Relaxed structures from a DFT study of interstitial Ar in In4AsP3 (P-43m)

They can include metastable forms and reference structures, such as a clean host or a free molecule. Learned potentials proposed many of the starting structures, and made any amorphous part.

A periodic cell (ArAs6In24P18), relaxed in r2SCAN+rVV10:
49
Lattice="-5.9341 -5.9341 5.9341 -5.9341 5.9341 5.9341 -5.9341 0 -11.8683" pbc="T T T"
P -8.899 0.013 -8.898
In -10.353 -1.469 -7.427
In -7.447 1.488 -7.416
P -8.886 -2.878 -5.921
As -11.861 0.015 -5.916
As -5.911 0.015 -5.924
P -8.887 2.926 -5.922
In -7.418 -1.472 -4.414
In -10.324 1.491 -4.424
In -10.468 -4.288 -4.304
P -5.922 -2.956 -2.964
P -2.951 -0.003 -2.972
P -11.779 3.076 -3.045
P -11.924 -2.861 -2.86
P -8.873 0.013 -2.944
P -5.843 2.896 -2.871
In -13.241 1.647 -1.607
In -7.414 -4.4 -1.474
In -4.421 -1.5 -1.523
In -7.433 1.489 -1.459
In -10.315 4.469 -1.476
In -10.298 -1.468 -1.448
P -8.863 -2.951 0.038
Ar -14.821 0.021 0.011
As -11.779 0.037 0.029
As -5.917 -0.024 0.013
As -0.062 0.035 -0.004
P -8.887 2.974 0.008
In -10.32 -4.434 1.502
In -1.54 -1.469 1.477
In -10.315 1.529 1.543
In -4.404 1.492 1.484
In -7.441 4.446 1.487
In -13.236 -1.598 1.629
In -7.414 -1.498 1.55
P -5.996 2.895 2.897
P -5.916 -2.955 2.991
P -14.801 0.035 3.038
P -8.889 -0.001 2.995
In -4.536 4.339 4.328
In -7.458 -4.407 4.415
In -10.33 -1.485 4.474
In -7.452 1.498 4.459
As -11.854 0.017 5.948
P -8.907 2.982 5.923
P -8.884 -2.959 5.951
In -7.455 -1.468 7.44
In -10.36 1.537 7.434
P -8.906 0.036 8.854

A periodic cell (ArAs6In24P18, charge +2), relaxed in r2SCAN+rVV10:
49
Lattice="-5.9341 -5.9341 5.9341 -5.9341 5.9341 5.9341 -5.9341 0 -11.8683" pbc="T T T"
In -7.442 -1.481 -10.341
In -7.451 1.503 -7.455
P -9.025 -2.868 -6.044
P -8.927 2.938 -5.953
As -5.934 0.027 -5.936
In -10.433 -4.482 -4.454
In -7.455 -1.454 -4.423
In -10.387 1.512 -4.424
P -11.893 -2.995 -3.014
P -8.91 0.04 -2.958
P -2.922 0.046 -2.955
P -11.919 2.946 -2.974
P -5.915 2.955 -2.953
P -5.817 -2.85 -2.834
In -10.272 -1.653 -1.607
In -13.409 1.46 -1.57
In -7.442 1.521 -1.492
In -4.334 -1.383 -1.42
In -10.436 4.307 -1.434
As -11.735 -0.129 -0.137
P -8.87 -2.984 0.018
As -5.92 0.054 0.032
P -8.881 2.962 0.042
In -10.352 -4.433 1.519
In -13.387 -1.594 1.505
In -7.437 -1.486 1.494
Ar -13.321 1.484 1.497
In -10.286 1.478 1.533
In -4.415 1.59 1.506
In -7.444 4.445 1.524
P -5.931 -2.944 2.932
P -2.985 0.045 2.92
P -8.867 -0.018 3.001
P -5.953 2.97 2.969
P -14.955 -0.116 3.084
In -4.491 -1.405 4.342
In -7.405 -4.371 4.417
In -10.349 -1.518 4.421
In -7.463 1.548 4.434
In -4.432 4.398 4.413
In -13.352 1.45 4.515
P -8.882 -2.954 5.913
As -5.964 0.03 5.919
As -5.967 5.897 5.882
As -11.819 -0.036 5.968
P -8.897 2.984 5.957
In -7.438 -1.489 7.433
In -10.354 1.522 7.448
P -8.942 -0.039 8.876

A periodic cell (ArAs6In24P18, charge -2), relaxed in r2SCAN+rVV10:
49
Lattice="-5.9341 -5.9341 5.9341 -5.9341 5.9341 5.9341 -5.9341 0 -11.8683" pbc="T T T"
In -7.477 1.513 -7.514
P -8.757 -2.762 -6.083
As -5.861 0.082 -6.01
P -8.901 2.952 -5.997
As -11.893 0.001 -5.898
As -11.938 -5.825 -5.829
In -7.35 -1.396 -4.479
In -10.307 1.53 -4.468
In -9.57 -3.67 -3.67
P -11.815 3.04 -3.086
P -11.98 -2.927 -3.007
P -8.886 0.03 -2.989
P -2.955 -0.049 -2.989
P -5.821 2.838 -2.926
In -13.258 1.613 -1.635
In -7.447 -4.375 -1.503
In -10.367 -1.526 -1.543
In -4.429 -1.526 -1.522
In -7.462 1.498 -1.502
In -10.338 4.36 -1.483
P -8.866 -2.914 0.041
As -11.813 -0.01 -0.004
As -5.941 -0.022 -0.002
P -8.912 2.905 0.042
Ar -14.947 0.179 0.183
In -1.575 -1.469 1.423
In -10.257 -4.448 1.475
In -10.345 1.463 1.546
In -4.418 1.501 1.469
In -7.447 4.402 1.476
In -13.252 -1.688 1.575
In -7.422 -1.499 1.563
P -3.025 -0.008 2.938
P -5.999 2.886 2.917
P -11.842 2.981 2.939
P -5.966 -2.989 3.001
P -8.912 -0.029 3.015
P -14.669 -0.209 3.14
In -7.478 -4.493 4.444
In -4.469 -1.478 4.419
In -4.67 4.42 4.422
In -10.4 -1.503 4.46
In -7.468 1.482 4.462
P -8.935 -2.962 5.902
P -8.953 2.934 5.935
As -11.879 0.022 5.956
In -7.54 -1.485 7.443
In -10.381 1.495 7.481
P -8.951 0.007 8.916

A periodic cell (ArAs6In24P18, charge -1, atomic moments summing to 0.4 μB), relaxed in r2SCAN+rVV10:
49
Lattice="-5.9341 -5.9341 5.9341 -5.9341 5.9341 5.9341 -5.9341 0 -11.8683" pbc="T T T"
In -7.478 1.501 -7.445
As -5.931 0.002 -5.963
P -8.895 -2.886 -5.941
As -11.866 -0.001 -5.914
P -8.901 2.92 -5.939
In -7.428 -1.482 -4.432
In -10.32 1.496 -4.431
In -10.456 -4.258 -4.293
P -11.763 3.07 -3.057
P -5.932 -2.96 -2.983
P -8.886 -0.002 -2.958
P -2.951 -0.032 -2.986
P -11.976 -2.855 -2.888
P -5.831 2.852 -2.897
In -13.267 1.668 -1.634
In -7.432 -4.402 -1.496
In -10.322 -1.495 -1.475
In -4.432 -1.509 -1.533
In -7.451 1.479 -1.481
In -10.304 4.45 -1.491
P -8.884 -2.968 0.024
Ar -14.833 0.014 0.004
As -11.805 0.013 0.012
As -5.932 -0.033 0.001
As -0.061 0.028 -0.005
P -8.898 2.958 0.001
In -10.323 -4.485 1.477
In -7.438 -1.505 1.533
In -1.545 -1.491 1.47
In -10.336 1.504 1.523
In -4.414 1.483 1.482
In -7.441 4.431 1.472
In -13.267 -1.637 1.645
P -6.032 2.86 2.895
P -5.94 -2.958 2.98
P -14.807 0.031 3.024
P -8.911 -0.024 2.984
P -2.981 -0.004 2.955
In -4.54 4.313 4.297
In -7.466 -4.428 4.41
In -4.436 -1.489 4.425
In -10.36 -1.503 4.454
In -7.473 1.457 4.46
P -8.905 -2.971 5.931
As -11.865 0.014 5.931
P -8.918 2.966 5.911
In -7.506 -1.469 7.422
In -10.376 1.536 7.432
P -8.928 0.044 8.848

A periodic cell (ArAs6In24P18, charge +1, atomic moments summing to 0.6 μB), relaxed in r2SCAN+rVV10:
49
Lattice="-5.9341 -5.9341 5.9341 -5.9341 5.9341 5.9341 -5.9341 0 -11.8683" pbc="T T T"
P -8.891 0.013 -8.903
In -10.348 -1.472 -7.434
In -7.447 1.482 -7.418
P -8.882 -2.878 -5.924
As -11.856 0.016 -5.92
As -5.913 0.016 -5.924
P -8.884 2.933 -5.924
In -7.423 -1.472 -4.408
In -10.321 1.484 -4.425
In -10.453 -4.274 -4.291
P -11.766 3.079 -3.051
P -5.929 -2.943 -2.954
P -2.942 -0.004 -2.967
P -11.933 -2.858 -2.861
P -8.88 0.016 -2.94
P -5.839 2.885 -2.87
In -13.25 1.662 -1.625
In -7.412 -4.395 -1.466
In -4.418 -1.494 -1.518
In -7.434 1.481 -1.452
In -10.313 4.469 -1.473
In -10.311 -1.48 -1.45
P -8.871 -2.95 0.04
Ar -14.819 0.012 0.009
As -5.919 -0.028 0.015
As -11.791 0.054 0.025
P -8.895 2.963 0.006
In -10.316 -4.443 1.506
In -7.423 -1.494 1.548
In -1.527 -1.479 1.476
In -4.404 1.484 1.483
In -7.444 4.438 1.492
In -10.325 1.543 1.569
In -13.242 -1.606 1.652
P -6.001 2.884 2.896
P -5.913 -2.942 2.981
P -14.796 0.043 3.041
P -8.899 -0.006 2.995
In -4.532 4.33 4.308
In -7.448 -4.393 4.396
In -10.331 -1.496 4.473
In -7.458 1.492 4.459
As -5.98 -5.882 5.932
As -11.854 0.01 5.95
P -8.902 2.986 5.921
P -8.879 -2.967 5.955
In -7.458 -1.466 7.435
In -10.362 1.543 7.428
P -8.909 0.042 8.85

A periodic cell (ArAs6In24P18), relaxed in r2SCAN+rVV10:
49
Lattice="-5.9341 -5.9341 5.9341 -5.9341 5.9341 5.9341 -5.9341 0 -11.8683" pbc="T T T"
In -7.486 1.531 -7.495
P -8.916 -2.947 -6.002
As -5.844 0.102 -6.045
As -11.86 -0.01 -5.925
P -8.909 2.96 -5.95
In -10.488 -4.546 -4.56
In -7.309 -1.367 -4.554
In -10.363 1.526 -4.431
P -11.933 -2.951 -2.99
Ar -8.898 -2.964 -2.973
P -2.969 -0.01 -2.97
P -8.899 0.072 -2.971
P -11.876 2.962 -2.973
In -4.398 -1.51 -1.488
In -13.406 1.529 -1.535
In -7.433 1.523 -1.51
In -10.338 4.381 -1.527
In -10.489 -1.37 -1.386
As -5.938 -0.01 -0.013
P -8.888 2.96 0.008
P -8.882 -2.948 0.058
As -11.954 0.1 0.102
In -10.326 -4.402 1.529
In -13.396 -1.551 1.52
In -7.43 -1.496 1.528
In -1.537 -1.534 1.53
In -4.439 1.497 1.472
In -7.455 4.39 1.545
In -10.312 1.534 1.553
P -2.988 0.002 2.939
P -11.858 -2.972 2.965
P -5.935 -2.967 2.965
P -14.835 -0.063 2.964
P -8.878 0.002 2.989
P -5.933 2.926 2.964
P -11.8 2.984 2.983
In -7.455 -4.422 4.393
In -10.33 -1.532 4.398
In -4.436 -1.497 4.399
In -4.411 4.391 4.383
In -7.425 1.495 4.458
In -13.247 1.385 4.551
As -6.019 5.828 5.838
P -8.899 -2.986 5.914
P -8.903 2.946 5.948
As -11.782 -0.106 6.025
In -7.468 -1.508 7.418
In -10.348 1.514 7.471
P -8.899 -0.01 8.897

A periodic cell (ArAs6In24P18, charge +1, atomic moments summing to 0.5 μB), relaxed in r2SCAN+rVV10:
49
Lattice="-5.9341 -5.9341 5.9341 -5.9341 5.9341 5.9341 -5.9341 0 -11.8683" pbc="T T T"
P -8.887 0.004 -8.896
In -7.486 1.546 -7.418
P -9.581 -3.622 -6.577
As -11.855 -0.008 -5.945
As -5.817 0.208 -5.909
P -8.926 3.01 -5.938
Ar -7.058 -2.746 -5.666
In -10.378 1.561 -4.462
In -10.465 -4.508 -4.382
In -13.379 4.381 -4.381
In -6.872 -0.836 -3.755
P -11.898 -2.969 -2.979
P -2.971 0.001 -2.971
P -5.966 2.989 -2.964
P -8.984 0.109 -2.87
P -11.894 2.925 -2.929
P -5.811 -2.914 -2.758
In -13.475 1.19 -1.83
In -7.479 -4.395 -1.494
In -10.421 -1.516 -1.491
In -10.38 4.457 -1.486
In -7.487 1.629 -1.418
In -4.278 -1.471 -1.338
P -8.877 -2.877 -0.032
As -11.925 0.025 -0.028
As -5.918 0.069 -0.01
P -8.964 3.024 0.064
In -10.243 -4.273 1.55
In -13.385 -1.491 1.499
In -7.458 -1.414 1.452
In -10.395 1.528 1.542
In -4.408 1.538 1.52
In -7.445 4.437 1.529
P -6.024 -2.949 2.856
P -14.848 0.017 2.967
P -8.942 0.003 2.963
P -5.974 2.934 2.962
In -4.522 -1.474 4.303
In -7.427 -4.443 4.37
In -10.384 -1.506 4.426
In -7.462 1.48 4.421
In -4.489 4.4 4.409
P -8.921 -3.028 5.844
As -11.925 -0.017 5.896
As -6.013 5.87 5.921
P -8.857 2.906 6.011
In -7.426 -1.625 7.291
In -10.444 1.489 7.398
P -9.027 -0.234 8.655

A periodic cell (ArAs6In24P18, charge +1, atomic moments summing to 0.5 μB), relaxed in r2SCAN+rVV10:
49
Lattice="-5.9341 -5.9341 5.9341 -5.9341 5.9341 5.9341 -5.9341 0 -11.8683" pbc="T T T"
P -8.86 0.045 -8.914
In -7.376 1.206 -7.17
P -8.885 -2.943 -5.96
P -8.905 2.94 -6.017
As -5.819 -0.215 -5.734
In -10.233 -4.512 -4.496
In -10.363 1.581 -4.415
In -7.475 -1.596 -4.318
Ar -13.534 -2.505 -3.177
P -5.976 2.917 -3.083
P -8.919 0.017 -2.989
P -2.92 0.014 -2.969
P -11.87 3.03 -3.001
P -11.156 -3.66 -2.316
In -4.42 -1.48 -1.555
In -13.376 1.559 -1.592
In -7.459 -4.453 -1.497
In -7.428 1.505 -1.532
In -10.313 4.423 -1.546
In -10.249 -1.476 -1.425
As -11.902 0.01 -0.081
As -5.889 0.036 -0.029
P -8.885 2.955 -0.036
P -8.796 -2.941 0.073
In -13.362 -1.559 1.404
In -10.416 1.554 1.442
In -7.457 4.457 1.446
In -10.287 -4.422 1.503
In -1.51 -1.468 1.468
In -7.44 -1.372 1.515
In -4.403 1.564 1.472
P -14.736 -0.082 2.926
P -8.946 0.09 2.928
P -5.912 3.04 2.879
P -5.995 -2.821 2.978
P -11.872 2.925 3.016
In -10.509 -1.466 4.224
In -7.421 1.625 4.312
In -7.424 -4.363 4.383
In -4.389 -1.486 4.39
P -9.036 -2.897 5.731
As -5.882 0.115 5.836
As -5.939 -5.881 5.905
As -11.861 0.01 5.907
P -8.893 3.017 5.887
In -8.103 -0.771 6.719
In -10.539 1.737 7.359
P -9.104 0.256 8.822
In -10.383 -1.451 10.305

A periodic cell (ArAs6In24P18, charge +2), relaxed in r2SCAN+rVV10:
49
Lattice="-5.9341 -5.9341 5.9341 -5.9341 5.9341 5.9341 -5.9341 0 -11.8683" pbc="T T T"
In -7.268 -1.368 -10.28
P -8.933 -0.093 -8.827
In -7.575 1.467 -7.301
P -9.985 -4.061 -6.326
Ar -7.95 -2.04 -6.078
As -11.77 -0.036 -5.952
As -5.759 0.207 -5.89
P -8.958 3.032 -5.882
In -10.381 1.561 -4.384
In -10.341 -4.41 -3.916
In -6.853 -0.884 -3.802
P -3.003 -0.051 -3.047
P -8.959 0.078 -2.868
P -11.951 2.906 -2.856
P -12.029 -2.956 -2.835
In -13.577 1.178 -1.629
In -10.458 -1.468 -1.457
In -7.456 -4.425 -1.424
In -4.304 -1.551 -1.436
In -7.453 1.601 -1.443
In -10.412 4.326 -1.363
P -8.876 -2.842 -0.052
As -5.855 0.048 -0.081
As -11.916 0.092 0.045
P -8.866 2.985 0.099
In -7.458 -1.332 1.388
In -10.214 -4.236 1.54
In -13.371 -1.473 1.518
In -4.344 1.46 1.486
In -7.351 4.473 1.503
In -10.335 1.548 1.561
P -6.08 -3.014 2.667
P -5.927 2.88 2.888
P -11.884 -2.946 2.961
P -8.908 0.002 2.987
P -14.821 -0.121 3.143
P -11.821 2.951 3.082
In -7.51 -4.428 4.223
In -4.718 -1.706 4.275
In -4.391 4.307 4.256
In -10.356 -1.54 4.419
In -7.382 1.461 4.413
P -8.868 -3.049 5.841
As -11.794 0.023 5.906
P -8.667 3.054 5.953
In -7.368 -1.621 7.27
In -10.263 1.574 7.326
P -8.94 -0.188 8.621
As -11.664 0.17 11.552

A periodic cell (ArAs6In24P18, charge -1, atomic moments summing to 0.5 μB), relaxed in r2SCAN+rVV10 with forces of up to 0.11 eV/Å left:
49
Lattice="-5.9341 -5.9341 5.9341 -5.9341 5.9341 5.9341 -5.9341 0 -11.8683" pbc="T T T"
P -8.915 0.011 -8.878
In -7.447 1.565 -7.465
P -9.845 -3.898 -6.886
As -11.818 -0.025 -5.953
As -5.845 0.157 -5.985
P -8.91 3.006 -5.951
Ar -7.82 -2.45 -5.209
In -10.44 -4.536 -4.518
In -10.362 1.555 -4.445
In -13.438 4.323 -4.314
In -6.517 -0.638 -3.532
P -11.846 -2.983 -3.045
P -2.983 0.004 -2.973
P -8.92 0.116 -2.931
P -11.867 2.933 -2.897
In -13.465 1.351 -1.666
In -10.403 -1.449 -1.586
In -7.445 -4.413 -1.516
In -7.493 1.643 -1.452
In -10.363 4.476 -1.501
In -4.25 -1.532 -1.322
P -8.885 -2.858 -0.106
As -11.895 0.038 -0.027
As -5.909 0.07 -0.038
P -8.945 3.039 0.058
In -7.472 -1.414 1.401
In -10.252 -4.295 1.452
In -13.368 -1.48 1.486
In -10.386 1.533 1.52
In -4.408 1.534 1.505
In -7.445 4.43 1.555
P -6.065 -2.923 2.81
P -11.866 -2.931 2.94
P -14.837 0.021 2.935
P -8.908 0.016 2.938
P -5.944 2.945 2.978
P -11.69 2.946 3.169
In -4.479 -1.558 4.335
In -7.378 -4.461 4.366
In -10.364 -1.488 4.406
In -7.429 1.471 4.436
P -8.906 -3.03 5.828
As -11.917 -0.036 5.924
As -6.104 5.765 5.964
P -8.87 2.829 6.058
In -7.411 -1.627 7.286
In -10.436 1.427 7.502
P -8.901 -0.216 8.719
In -10.392 -1.48 10.352

A periodic cell (ArAs6In24P18, charge +1, atomic moments summing to 0.5 μB), relaxed in r2SCAN+rVV10 with forces of up to 0.21 eV/Å left:
49
Lattice="-5.9341 -5.9341 5.9341 -5.9341 5.9341 5.9341 -5.9341 0 -11.8683" pbc="T T T"
P -8.913 -0.062 -8.834
In -7.472 1.5 -7.381
P -9.749 -3.827 -6.583
Ar -7.769 -1.958 -6.034
As -11.817 -0.037 -5.934
As -5.667 0.274 -5.903
P -8.908 2.994 -5.919
In -10.353 1.547 -4.425
In -13.384 4.384 -4.374
In -10.423 -4.517 -4.279
In -6.775 -0.811 -3.801
P -11.92 -2.98 -2.954
P -2.968 -0.04 -2.963
P -5.878 -2.957 -2.874
P -8.918 0.094 -2.88
P -11.903 2.914 -2.901
In -13.477 1.242 -1.701
In -7.474 -4.412 -1.485
In -10.427 -1.492 -1.52
In -10.372 4.403 -1.451
In -4.326 -1.549 -1.394
In -7.442 1.606 -1.414
P -8.858 -2.837 -0.066
As -11.903 0.045 0
As -5.867 0.053 -0.017
P -8.904 3.006 0.069
In -7.464 -1.376 1.424
In -13.357 -1.5 1.504
In -10.364 1.538 1.518
In -4.37 1.505 1.548
In -7.405 4.439 1.534
In -10.137 -4.22 1.588
P -6.113 -3.014 2.78
P -11.866 -2.952 2.972
P -14.827 -0.043 3.012
P -8.93 0.012 2.97
P -5.948 2.919 2.966
In -4.649 -1.605 4.26
In -7.435 -4.487 4.393
In -10.362 -1.517 4.433
In -7.428 1.464 4.438
In -4.457 4.385 4.407
P -8.904 -3.042 5.865
As -11.892 -0.016 5.898
As -5.963 5.871 5.94
P -8.855 2.898 5.997
In -7.421 -1.618 7.304
In -10.403 1.466 7.417
P -8.965 -0.211 8.705

A periodic cell (ArAs12In48P36), relaxed in r2SCAN+rVV10:
97
Lattice="5.9341 11.8683 5.9341 5.9341 5.9341 -11.8683 -5.9341 11.8683 -5.9341" pbc="T T T"
In 1.39 19.437 -16.19
P 0.016 14.868 -14.862
P 2.977 17.822 -14.78
In 4.423 13.359 -13.356
In 1.515 16.314 -13.369
In 4.432 19.336 -13.363
In 4.397 25.234 -13.362
P 2.958 8.928 -11.882
As 0.005 11.894 -11.895
P 2.989 14.853 -11.881
As 0.009 17.833 -11.879
P 2.975 20.797 -11.859
In 4.401 10.399 -10.382
In 1.539 13.381 -10.405
In -1.511 16.336 -10.404
In 4.443 16.315 -10.375
In 1.514 19.333 -10.367
In 4.427 22.257 -10.358
P 0.093 14.933 -8.997
P 2.95 5.957 -8.901
P 0.002 8.928 -8.908
P 2.972 11.898 -8.913
P 8.888 11.874 -8.896
P 5.944 14.855 -8.91
P 2.996 17.834 -8.921
P 5.946 20.794 -8.914
P 2.975 23.765 -8.897
P 5.851 8.996 -8.819
In -1.378 13.504 -7.557
In 1.533 10.378 -7.452
In 4.435 13.398 -7.455
In 1.556 16.338 -7.45
In 7.449 16.317 -7.453
In 4.449 19.332 -7.458
In 10.34 19.336 -7.459
In 7.443 22.255 -7.453
In 4.45 25.285 -7.468
In 4.395 7.445 -7.42
In 7.442 10.403 -7.403
In 1.515 22.253 -7.449
P 2.978 2.988 -5.959
As 0.013 17.806 -5.957
P 2.983 20.783 -5.958
As 0.007 5.947 -5.942
P 2.966 8.917 -5.923
Ar -2.964 11.88 -5.942
As 0.084 11.889 -5.936
As 5.923 11.901 -5.917
P 8.886 14.843 -5.936
P -2.958 14.91 -5.938
P 2.992 14.861 -5.944
As 5.95 17.826 -5.945
As 11.795 17.82 -5.943
In 1.536 19.298 -4.474
In 4.435 22.254 -4.461
In 1.536 7.426 -4.443
In 4.427 10.377 -4.423
In 1.544 13.402 -4.429
In 7.437 13.396 -4.417
In -1.502 16.331 -4.429
In 4.447 16.318 -4.443
In 10.329 16.318 -4.434
In 7.441 19.342 -4.432
In -1.378 10.267 -4.324
P -0.076 20.692 -3.06
P 0.011 2.981 -2.975
P -2.957 5.941 -2.972
P 2.989 5.943 -2.974
P 5.944 8.921 -2.972
P 2.984 11.889 -2.958
P 0.005 14.85 -2.977
P 5.936 14.859 -2.966
P 2.979 17.809 -2.986
P 2.977 23.756 -3.038
P 0.089 8.833 -2.887
In 1.389 22.136 -1.631
In 1.516 4.454 -1.518
In 4.443 7.457 -1.52
In 1.54 10.392 -1.486
In 4.433 13.402 -1.507
In 1.509 16.314 -1.524
In 7.442 16.316 -1.511
In 4.434 19.312 -1.524
As 0.01 5.936 0.005
P 2.974 8.898 -0.005
As 0.014 11.892 -0.003
As 5.938 11.887 -0.012
P 2.973 14.864 -0.008
As -0.001 17.808 -0.007
P 2.975 20.724 -0.01
In 1.507 7.453 1.506
In 4.409 10.391 1.472
In 1.515 13.403 1.493
In 7.453 13.398 1.476
In 4.44 16.311 1.502
In 1.516 19.305 1.495
P 2.964 11.887 2.946

A periodic cell (ArAs12In48P36, charge +2), relaxed in r2SCAN+rVV10:
97
Lattice="5.9341 11.8683 5.9341 5.9341 5.9341 -11.8683 -5.9341 11.8683 -5.9341" pbc="T T T"
In 1.505 19.265 -16.18
P 2.878 17.663 -14.703
In 4.239 13.008 -13.488
In 1.152 16.111 -13.475
In 4.375 19.273 -13.342
P 1.889 13.755 -12.272
As 0.196 12.08 -12.164
Ar 3.923 15.761 -12.03
P 2.944 20.774 -11.88
As 5.878 11.87 -11.826
As 0.002 17.749 -11.818
In 1.516 19.326 -10.37
In 4.428 22.226 -10.399
In 4.413 10.325 -10.336
In -1.549 16.285 -10.334
In 1.512 13.392 -9.865
In 4.989 16.927 -9.761
P 5.762 26.64 -9.164
P 5.907 20.723 -8.954
P 2.911 23.687 -8.963
P 2.984 5.947 -8.932
P 0.057 8.943 -8.908
P 8.854 11.883 -8.912
P -2.929 11.95 -8.89
P 0.002 20.735 -8.877
P 5.895 8.872 -8.848
P 5.951 14.824 -8.833
P 2.926 17.9 -8.762
P 3.009 11.77 -8.735
P -0.095 14.9 -8.723
In 7.473 22.135 -7.583
In 4.309 25.269 -7.599
In 4.406 7.403 -7.387
In 7.412 10.366 -7.448
In 7.494 16.312 -7.407
In 1.49 22.231 -7.442
In 1.499 10.293 -7.294
In -1.565 13.381 -7.284
In 4.421 13.389 -7.34
In 1.504 16.321 -7.312
In 4.427 19.422 -7.326
As 0.088 6.007 -5.999
P -2.953 8.915 -5.958
As -5.875 11.925 -5.967
P 8.901 14.819 -5.974
P 8.906 20.786 -5.966
P 2.984 26.706 -5.966
As -0.042 11.823 -5.853
As 5.928 11.846 -5.905
P 2.955 14.832 -5.861
As 5.942 17.817 -5.932
As 0.024 17.873 -5.856
P 3.063 20.959 -5.868
P 2.968 8.835 -5.831
P -3.012 14.846 -5.813
In 10.308 16.385 -4.576
In 7.432 13.388 -4.458
In 4.427 10.338 -4.391
In 1.483 13.342 -4.387
In -1.498 16.322 -4.383
In 4.449 16.313 -4.407
In 7.466 19.33 -4.444
In 1.58 19.408 -4.408
In 1.469 7.431 -4.313
In -1.55 10.311 -4.343
In 4.568 22.397 -4.345
P 0.031 2.991 -2.997
P 2.923 11.802 -2.951
P 5.948 14.828 -2.979
P 2.98 17.828 -2.98
P 0.016 20.808 -2.968
P 2.944 5.898 -2.899
P -0.038 14.792 -2.95
P -0.134 8.799 -2.837
In 4.439 13.316 -1.571
In 1.503 16.285 -1.562
In -1.513 19.318 -1.564
In 4.424 7.417 -1.485
In 1.465 10.299 -1.464
In 7.468 16.301 -1.549
In 4.437 19.338 -1.535
In 1.54 22.253 -1.527
In 1.481 4.403 -1.441
P 3.066 14.876 -0.121
As -0.037 17.767 -0.088
P 2.984 8.905 0.016
As 5.942 11.88 -0.006
As 0.191 12.059 0.03
In 4.571 16.267 1.338
In 1.479 19.278 1.368
In 1.499 7.474 1.485
In 4.441 10.389 1.507
In 7.457 13.395 1.48
In 1.707 13.533 1.506
P 2.912 17.614 2.684
P 2.998 11.897 2.979
In 4.471 13.412 4.41

A periodic cell (ArAs12In48P36, charge +1, atomic moments summing to 0.5 μB), relaxed in r2SCAN+rVV10:
97
Lattice="5.9341 11.8683 5.9341 5.9341 5.9341 -11.8683 -5.9341 11.8683 -5.9341" pbc="T T T"
In 1.528 19.307 -16.272
In 1.428 16.316 -13.471
In 4.407 19.338 -13.338
P 2.323 14.176 -12.492
P 2.971 8.905 -11.866
P -2.957 14.828 -11.871
As 0.011 17.79 -11.863
P 2.95 20.798 -11.861
Ar 4.854 15.04 -11.625
In 4.438 10.362 -10.373
In 7.439 13.387 -10.352
In -1.511 16.29 -10.362
In 1.491 19.343 -10.383
In 4.429 22.231 -10.352
In 1.417 13.283 -10.307
In 4.986 16.952 -9.692
P 5.878 26.681 -8.966
P 2.973 5.94 -8.906
P 0.006 8.919 -8.877
P 5.932 8.895 -8.904
P -2.973 11.874 -8.876
P 3.006 11.892 -8.893
P 8.872 11.859 -8.908
P -0.006 14.835 -8.889
P 5.911 20.745 -8.889
P 2.96 23.719 -8.896
P 2.888 17.895 -8.781
P 6.073 14.882 -8.707
In 4.437 7.432 -7.442
In 1.528 10.38 -7.436
In 7.411 10.367 -7.443
In -1.51 13.372 -7.422
In 4.419 13.416 -7.395
In 1.482 16.26 -7.385
In 1.489 22.23 -7.442
In 7.409 22.197 -7.43
In 4.421 25.232 -7.45
In 7.588 16.342 -7.289
In 4.396 19.404 -7.323
As 0.05 5.956 -5.959
P 2.979 8.896 -5.95
As -5.915 11.882 -5.918
As -0.002 11.858 -5.93
As 5.926 11.875 -5.927
P -2.967 14.829 -5.924
P 2.959 14.843 -5.885
P 8.961 14.796 -5.883
As -0.027 17.799 -5.923
As 5.941 17.831 -5.91
P 2.896 20.795 -5.869
As 5.859 23.666 -5.931
In 1.53 7.457 -4.429
In -1.502 10.336 -4.43
In 4.425 10.342 -4.441
In 1.484 13.363 -4.415
In 7.445 13.363 -4.42
In -1.523 16.286 -4.419
In 4.443 16.307 -4.405
In 10.361 16.321 -4.436
In 1.472 19.285 -4.399
In 7.447 19.34 -4.401
In 4.385 22.206 -4.377
P 0.036 2.969 -2.976
P 2.971 5.932 -2.968
P -0.031 8.852 -2.963
P 5.919 8.895 -2.958
P 2.943 11.826 -2.991
P -0.015 14.826 -2.961
P 5.947 14.826 -2.971
P 2.973 17.809 -2.961
P -0.011 20.775 -2.956
P -2.933 11.858 -2.946
In -1.581 7.105 -1.835
In 4.444 13.312 -1.567
In 1.523 4.427 -1.495
In 4.409 7.44 -1.5
In 1.498 10.351 -1.494
In 1.51 16.288 -1.529
In 7.463 16.287 -1.519
In -1.519 19.297 -1.532
In 4.434 19.312 -1.5
In 1.5 22.231 -1.494
P 3.042 14.831 -0.103
As -0.024 5.939 -0.036
P 2.962 8.912 0.017
As 5.934 11.868 0.003
As 0.138 12.049 0.038
As -0.029 17.77 -0.044
P 2.961 20.763 0
In 4.524 16.214 1.381
In 1.46 19.295 1.446
In 4.429 10.377 1.521
In 7.46 13.365 1.504
In 1.658 13.519 1.539
P 2.853 17.56 2.719
P 3.004 11.902 3
In 4.473 13.407 4.443
